Calculated properties

H-terminated Si(001)-(2×1) except at the reaction site, reaction AsH2* + H* → AsH* + H2(g) (elimination from an adsorbed fragment; the group's H leaves with the other site's H, and its As atom bonds to that site) at the two atoms of one dimer (Si-AsH2 and Si-H), 2.36 nm² cell / r2SCAN+rVV10 / ΔZPE of reaction (to separated products) -0.14 eV
clean Ge(001)-2×1, with its top layer of Si, reaction BH3(g) → BH2* + H* (dissociative adsorption) at the two atoms of one dimer (bare Si and bare Si), 2.56 nm² cell / r2SCAN+rVV10 / change in zero-point energy from the separated reactants to the product 0.07 eV